crystal; symmetry; case; functional; density of states N(E) averaged over approximately EF ± 0.2 eV [states/eV per atom]
TiZrAs2; P6_3mc, hexagonal; (11-20) surface plane, 9.2 Å film; HSE06; 0.473